Calculated properties

LAK on r²SCAN geometries gives β-Ga<sub>2</sub>O<sub>3</sub> (space group C2/m) doped with 9.5×10²⁰ cm⁻³ Hf substituting for 2.5% of the Ga (ordered array of neutral impurities, 6 nearest-neighbor O, pure host's r2SCAN lattice, spin-orbit coupling neglected) (remark: the same calculation in HSE06 missed its lab check) a calculated band-gap change ΔE<sub>g</sub> for jellium electron doping of the pure host to the same carrier concentration of -0.005 eV, a blue shift of the absorption edge of the undoped host at the same electron concentration in jellium of 1.024 eV, an optical effective mass for the same electron doping modelled by a uniform neutralising background instead of dopants of 0.427 m0 and an unscreened plasma frequency of the undoped host with the same number of electrons in a jellium background of 1.75 eV.